With r²SCAN, we obtain for HfZr4CN4 [R3m] (+1% uniaxial strain along [1-100]) a volume of 12.2 Å³/atom.

Calculations on orthorhombic MgIr₂Sn₂ [Pmmn, #59] with r²SCAN yield a volume of 18.8 Å³/atom.